DFT results

| formula | symmetry | case | functional | remark | result |
|---|---|---|---|---|---|
| CuAgCoBr$_4$ | No. 82 | -1.5% uniaxial strain along [110] | PBEsol | without LO-TO splitting | highest-frequency Γ mode without LO–TO splitting 240 cm-1 |
| BeZn2STe2 | Imm2 | - | WC | - | computed bandgap 1.27 eV |
| BaInGeH | No. 156 | - | PBEsol | - | lowest ω$_{opt}$(Γ) (< 0 if imaginary) 93.69 cm-1 |
| Ca$_2$Mn$_4$PbGe$_3$ | No. 38 | - | PBEsol | - | crystal density 6.692 g/cm^3; mean nearest-neighbour distance 2.563 angstrom; unit-cell parameter a 5.710 angstrom; length of lattice vector b 5.658 angstrom; lattice constant c 11.14 angstrom; avg. NN distance at the Ca site (16 neighbors) 3.300 angstrom |
| SiGe | No. 44 | -0.8% biaxial strain in the (001) plane | PET-OMat-S (machine-learned potential) | - | cell volume per atom 22.9 A^3/atom |
| La2CCl | R-3m | - | MACE-MPA-0 (machine-learned potential) | - | E$_{form}$ -1.13 eV per atom |
| Sr$_2$Mg$_2$SiGe | No. 99 | - | HSE06 | - | compression modulus 44 GPa |
| SrRu2O6 | P-31m | +1.6% biaxial strain in the (10-10) plane | r²SCAN+rVV10 | - | cell volume per atom 13.6 A^3/atom |